1. AtNTh in No. 129: r2SCAN+rVV10 mean Bader basin volume (Th) 20.9 Å³, mean Bader basin volume (N) 13.9 Å³, mean Bader basin volume (At) 47.4 Å³
2. CuNi5Ti2 in No. 139: DFT (r2SCAN) states at the Fermi level 1.20 per eV per atom
3. Sr2CoGa3 in P63/mmc: DFT (r2SCAN) largest spin moment within a sphere 1.64 μB, best other order less best altermagnet -1.4 meV per magnetic atom
4. C3S3Ta4V2 in No. 15: DFT (r2SCAN) sizes of spin moments (with spin-orbit coupling, V) 1.20 μB
5. AgSe8Ti4 in No. 216: hybrid DFT (HSE06) computed band gap 0.29 eV
6. MnGeF6 in P21/c: r2SCAN+U elastic constant (C46) -4.2 GPa
7. Rb3BaPu2O9 in Cm: hybrid DFT (HSE06) computed band gap 2.44 eV
8. BrI3Pt in No. 9: r2SCAN+rVV10 energy of formation -0.20 eV per atom
9. BeCl5RbSn in No. 15: r2SCAN+rVV10 energy above hull 75 meV/atom, cohesive energy 3.48 eV/atom, density 2.84 g/cm³, formation energy with spin-orbit coupling -1.637 eV/atom
10. MgPd6Y5 in No. 71: DFT (r2SCAN) interband ε2 (3 eV) 5.8, interband ε2 (5 eV) 8.0
11. NiPt2Rh in No. 139: DFT (r2SCAN) energy of formation -0.07 eV per atom
12. CuHo2O14S2Te2 in No. 2: DFT (r2SCAN) sizes of spin moments without 4f moments (with spin-orbit coupling, Cu) 0.68 μB
13. Y2Rh5Al2Sn in P4/mbm: DFT (r2SCAN) plasma frequency 2.63 eV, rms Fermi velocity 5.56 ×10⁵ m/s, resistivity times mean free path 41.3 ×10⁻¹⁶ Ω m², lowest plasma frequency 1.20 eV, highest plasma frequency 4.22 eV, resistivity times mean free path along best axis 16.6 ×10⁻¹⁶ Ω m²
14. Heusler LaAu2In in Fm-3m: DFT (r2SCAN) wavelength (dip in reflectance) 450 nm, reflectance (dip in reflectance) 31 %
15. V2IrPt8 in C2/m: DFT (r2SCAN) electrons per atom (filled shells, V 3d) 3.8, band centre from the Fermi level (filled shells, V 3d) -2.40 eV, electrons per atom (filled shells, Ir 5d) 8.0, band centre from the Fermi level (filled shells, Ir 5d) -2.95 eV, electrons per atom (filled shells, Pt 5d) 8.9, band centre from the Fermi level (filled shells, Pt 5d) -3.84 eV
16. Ni(PF6)2 in P-1: r2SCAN+U+rVV10 field gradient Vzz (Ni) -0.47 ×10²¹ V/m², field gradient's asymmetry (Ni) 0.96, quadrupole coupling size (Ni) 1.82 MHz, highest NQR line (Ni) 1.04 MHz, field gradient Vzz (P) 1.39 ×10²¹ V/m², field gradient's asymmetry (P) 0.16